Computed values

* Pb₄S₃Se [Pmmm, No. 47]: PBEsol Voigt–Reuss–Hill shear modulus 32.19 GPa, VRH Young's modulus 81.60 GPa, Poisson's ratio (Voigt–Reuss–Hill average) 0.267, polycrystalline longitudinal sound velocity 3.583 km/s, polycrystalline shear wave velocity 2.019 km/s, Debye temperature from elastic wave velocities 224.6 K
* NbWS₂Se₂ [Cm, No. 8], nanosheet, number of layers: 2: LDA (remark: doubtful) WF 6.04 eV
* Al2NP [P3m1]: optB88-vdW calculated bandgap 0.00 eV
* alpha-Ga2O3 [R-3c]: rev-vdW-DF2 calculated lowest direct band-gap energy E_dir 3.021 eV [expt.: smallest direct gap 5.3 eV (α (corundum))]
* copper (Cu), (0001) thin film, thickness t ≈ 15 Å: PBE electronic density of states near the Fermi level (within about 0.2 eV) 0.336 states/eV per atom
* GeSi₃C₃Sn [P3m1, No. 156], C_Si× (site 1 of 3), relative to the pure elements, supercell of 32 atoms: SevenNet-l3i5 (machine-learned potential) formation energy 3.23 eV
* In [I4/mmm], Zn substituting for In, 1 in 27: r2SCAN (remark: doubtful: the k-mesh, or the interpolation on it, may be too coarse) unit-cell edge length a 3.410 angstrom, c-axis length 4.453 angstrom
* InGaTe2 [P2/m], neutral In-on-Ga antisite (site 1 of 2), 24-atom cell, from the pure elements: PBE formation energy -0.12 eV
* zirconium trialuminide (ZrAl₃) [C2/m, No. 12], Ge_Al (site 2 of 3), 1 of 24 replaced: SCAN electronic density of states near the Fermi level (within about 0.4 eV) 0.266 states/eV per atom
* hafnium titanate (HfTiO₄) [Pmma, No. 51]: PBEsol calculated widest DOS gap near the Fermi level E_F 2.049 eV, calculated energy separation between the highest filled and lowest empty states 2.049 eV [expt.: HfTiO4 (orthorhombic, Pbcn): optical gap 3.42 eV (film, as deposited, indirect allowed transition, XPS Hf:Ti 0.48:0.52, optical absorption)]
* BiSbSeTe₂ [R3m, No. 160], nanosheet, layer count 1: PBE+D3(BJ) E_form -0.16 eV atom⁻¹
* alpha-magnesium dihydride [P4₂/mnm, No. 136], (100) facet, 9.0 Å slab: PET-MAD-S 1.6+D3(BJ) (machine-learned potential) surface energy γ 0.81 J/m^2
* metallic silver (Ag), (0001) thin film, approx. thickness 7 Å, Au instead of the outermost Ag: r2SCAN electronic density of states near the Fermi level (within about 0.2 eV) 0.285 states/eV per atom
* Cd₆Te₅Se [Cm, No. 8]: Stillinger-Weber (force field) average volume per atom 32.9 Å³ per atom
* hcp Ni [P63/mmc], (0001) surface, 16.1 Å film: r2SCAN (remark: doubtful: the cells may be in different spin or electronic states, so their differences needn't come from the stated change) WF 4.93 eV [expt.: Ni (Fm-3m): work function 4.96 eV (average value)]
* Pb₃Sn₃S₃TeSe₂ [Cm, No. 8]: PBEsol E_form -0.46 eV atom⁻¹